- MgHgSe2 (I-42d): r2SCANh εs 12.3
- K2NiF4-type Ba2RuO4: r²SCAN (remark: the magnetic order is undecided) maximum local magnetic moment 1.15 μ_B, magnetisation μ0M 0.22 T, magnitude of the spin polarization at the Fermi level 92 %, energy change from FM to the most stable non-FM ordering 3 meV per magnetic atom
- HgZnSn2As4 (#82): HSE06 (remark: without spin-orbit coupling) theoretical electronic band gap 0.09 eV
- Si(CN2)2 (Pn-3m): HSE06 (remark: without LO-TO splitting) highest Γ-point phonon frequency 2485 cm-1
- SrZnOTe (#63): r²SCAN theoretical electronic band gap 2.06 eV
- Cu2CoSiO5 (#12): r2SCAN+U cell volume per atom 11.4 Å^3/atom
- GaAlSb2 (#115): r²SCAN clamped-ion dielectric permittivity ε(∞) 12.54, lowest optical phonon frequency ω_opt(Γ) 65 cm-1, highest zone-centre vibrational frequency including the LO shift 337 cm-1, mean polar phonon frequency 246 cm-1
- TaWSi4 (#123): r²SCAN bulk modulus B0 213 GPa
- Sb16Te3 (R-3m): r2SCAN+rVV10 net magnetic moment μ 0.00 μ_B/atom
- YNi2Ga5 (#71): PBEsol formation energy per atom -0.52 eV per atom
- Y2CO (#166): r²SCAN formation energy per atom -1.95 eV per atom
- Sr2ZnAl3 (001) (#8): r²SCAN γ_surf 0.56 J/m2
- NaLi2Pb3 (20-21) (#191): r²SCAN (remark: perhaps lowered by a distortion) γ_surf 0.35 J/m2
- CuAlTe2 (I-42d): HSEsol formation energy per atom -0.49 eV per atom
- LaMg4Ag2 (P42/mnm): r²SCAN ρ 4.69 g/cm^3, signed distance to the hull of all other phases (positive above) -6 meV per atom, cohesive energy 2.58 eV per atom, density of states at the Fermi energy 0.48 per eV per atom
- Magnéli phase V6O11: r2SCAN+U, with HSE06's ε∞ εs 25.5